Calculated properties

[PBEsol ΔSCF on r2SCAN geometries] m-phase HfO2(010) film between TiN(001) contacts, Ti atom (bonded to 6 N at 2.07 to 2.17 Å; bonded to the added N; in the electrode's outer plane) at interstitial N (2.1 Å into the monoclinic HfO2(010) from the electrode's outer plane) in a stack (remark: atoms' shifts narrowly missed their lab check; one small model of the interface; the stack has a lower, rebuilt form; includes a wider rearrangement of the stack; atoms move off their sites): Ti 2p chemical shift relative to the same atom in the absence of the defect = 0.22 eV, contribution of initial-state effects to the titanium 2p XPS shift compared with the same atom without the defect = 0.18 eV, final-state contribution to the Ti 2p core-level shift relative to the same atom without the defect = 0.04 eV